WC predicts that Ga5P2As3(100) [Imm2] (t_film = 3.9 Å) has an IP of 5.29 eV.
GGA-PBE gives La2NiSnO6(010) [P21/c] (t_film = 11.6 Å) a CBM depth below vacuum of 4.02 eV.
CHGNet 0.3.0 (machine-learned potential) gives BaCaF4(11-20) [R-3m] (t_film = 8.4 Å) a surface energy γ of 0.34 J/m2.
HSE06@PBE predicts that GaAlP2(11-20) [P3m1] (t_film = 3.8 Å) has a CBM depth below vacuum of 3.47 eV.
SevenNet-0+D3(BJ) (machine-learned potential) predicts that the (100) surface of SnGeO4 [P-421m] (9.2 Å film) has a surface energy γ of 1.19 J/m2.
r2SCAN+D3(BJ) gives a freestanding sheet of HfZrS3Te [Cm] (5 monolayers) a mean nearest-neighbour distance of 2.599 Å, a separation of the outermost nuclei along the surface normal of 28.47 Å and an average interlayer spacing of 6.287 Å.
GGA-PBEsol gives MoCrAl(110) [I4mm] (t_film = 8.7 Å) (remark: doubtful) a mean nearest-neighbour distance of 2.444 Å, a slab thickness between the outermost nuclei of 6.821 Å and a minimum nearest-neighbour distance of 2.355 Å.
GGA-PBEsol predicts that Mg3Zn2O5 [C2/m] has a frequency of the lowest Γ-point optical mode (negative values denote imaginary frequencies) of 135.2 cm-1.
GGA-PBE gives MgPtZn [Imma] a density of electronic states g(E) within roughly 0.4 eV on either side of the Fermi level of 0.288 states/eV per atom.
GGA-PBEsol gives the (100) surface of ZrO2 [P42/nmc] (5.4 Å film) an IP of 4.75 eV.
LAK predicts that BaSrHfSnO6 [I-4] has a CBM effective mass of 0.40 m_e.
optB88-vdW predicts that a freestanding sheet of Hf2ZrSe6 [P-31m] (4 monolayers) has an IP of 5.70 eV.
GGA-PBEsol predicts that a (101) slab of copper(II) oxide (CuO) [P42/mmc] (t_film = 5.1 Å) has a work function Φ of 5.27 eV. As measured, CuO (tenorite, C2/c) has a work function of 5.3 eV.
GGA-PBEsol predicts that a neutral oxygen self-interstitial (O(i)) in HfZnO3 [R32] (40-atom cell, μ_i = μ_i(pure element)) has a formation energy of 0.89 eV.
DFT-LDA predicts that Cu3In2AlO6(010) [C2/m] (t_film = 14.4 Å) has a CBM depth below vacuum of 4.38 eV.
DFT-LDA gives gallium-site titanium (TiGa) in chalcopyrite silver gallium telluride (sublattice concentration 1/8) a total spin magnetic moment of the cell of 0.926 μ_B and a largest on-site spin moment of 0.981 μ_B.
DFT-LDA predicts that a freestanding sheet of Sn3GeSe8 [P-3m1] (1L) has a calculated min. direct gap of 0.546 eV.
GGA-PBE predicts that ZrTaC2(10-10) [R-3m] (t_film = 3.7 Å) has a surface energy γ of 2.79 J/m2.
MACE-MPA-0+D3(BJ) (machine-learned potential) gives nitrogen-site oxygen (ON) in cubic hafnium(IV) nitride (sublattice concentration 1/16) a substitutional energy of -2.77 eV.
LAK gives Cs3RbWSeO6 [P3] (remark: doubtful: it includes the strain energy of another functional's geometry) a ΔH_mix relative to Cs4WSeO6 (P3) and Rb4WSeO6 (P3) of 0.530 meV/atom.
GGA-PBE gives Cu substituting for Zn (site 2 of 4) in CdZn2S3 [P3m1] (1 in 12) (remark: doubtful: the moment doesn't fit the electron count, so bands are partly filled on this k-mesh) a total spin magnetic moment of the cell of 0.750 μ_B and a largest on-site spin moment of 0.252 μ_B.
GGA-PBEsol gives a thin (100)-oriented layer of titanium monosilicide (TiSi) (thickness ~10 Å, C replacing the outermost Si atoms) a work function Φ of 2.95 eV.
MACE-MPA-0+D3(BJ) (machine-learned potential) predicts that La3YAl4O12 [Im-3m] has a cell volume per atom of 10.7 A^3/atom.
GGA-PBEsol gives the (010) surface of WSiGe [Pmmn] (8.1 Å film) a density of electronic states g(E) within roughly 0.2 eV on either side of the Fermi level of 0.715 states/eV per atom.
GGA-PBE predicts that the (10-10) surface of wurtzite ZnO [P63mc] (11.2 Å film) has a CBM depth below vacuum of 4.52 eV. Measurements on it find an electron affinity of 4.6 eV (single crystal, (10-10) face, sputtered and annealed, extrapolated to time zero after annealing, ARUPS).
GGA-PBE predicts that Ba4BiSb [I4mm] has an a-axis lattice constant of 5.331 Å, a length of lattice vector c of 19.17 Å, a mass per unit volume of 5.363 g/cc, a mean nearest-neighbour distance of 3.603 Å and a minimum nearest-neighbour distance of 3.560 Å.
SevenNet-0 (machine-learned potential) gives Ni2ZnGa(110) [P4/mmm] (t_film = 10.1 Å) a surface energy γ of 1.13 J/m2.
HSE predicts that a freestanding sheet of CuGaBr4 [P2/m] (2 monolayers) has a CBM depth below vacuum of 4.66 eV.
PBE+D3(BJ) gives a freestanding sheet of WMoSSe3 [Pmn21] (2 monolayers) a calculated band-gap energy of 1.07 eV.
rVV10 gives Bi3SbTe6 [Cm] (remark: doubtful: the gap is so narrow that the bands may be crossed or inverted) a calculated min. direct gap of 0.114 eV.
r²SCAN gives nitrogen-site carbon (CN) (site 4 of 4) in alpha-silicon nitride [P31c] (sublattice concentration 1/16) a total spin magnetic moment of the cell of 1 μ_B and a largest on-site spin moment of 0.389 μ_B.
HSE predicts that InScAl4N6 [P3m1] has a calculated largest energy gap near the Fermi level of 2.800 eV and a calculated electronic gap between occupied and empty levels of 2.800 eV.